First-principles data

According to transition-state theory on optB88-vdW//r2SCAN+rVV10, the reaction [C4H9S]* + TiBr4 → Br* + [C4H9S]TiBr3 at a full inhibitor layer of butanethiol (bound by BuSH → C4H9S* + ½ H2; 5.7 per nm²) on bare Ru(0001) (1.57 nm² cell, gas at 10 Pa) (remark: not checked against measurements; from a constrained structure, not a true saddle; the top may be a constrained point on the way into the layer; with estimated vibrations) has an Arrhenius activation energy of the surface reaction starting from the adsorbed state at 400 °C of 3.15 eV, a common logarithm of the forward reaction rate coefficient (per second, from the adsorbed state) at 400 °C of -10.8 and a log10 γ (γ = reaction probability per collision) at 400 °C of -22.3.

At the optB88-vdW//r2SCAN+rVV10 level, the reaction HfCl4 → HfCl3* + Cl* at a full inhibitor layer of isopropanol (bound by iPrOH + OH* → C3H7O* + H2O; 5.0 per nm²) on amorphous HfO2 with 6.7×10¹⁴ OH/cm² (1.19 nm² supercell) (remark: not checked against measurements; from a constrained structure, not a true saddle; one patch of a glass that a learned potential made) shows a TS energy relative to separated reactants of 0.68 eV, a barrier height measured from the adsorbed state of 1.29 eV and an inhibitor-induced shift in transition-state energy (inhibited minus uninhibited surface, each at its best site) of 2.68 eV.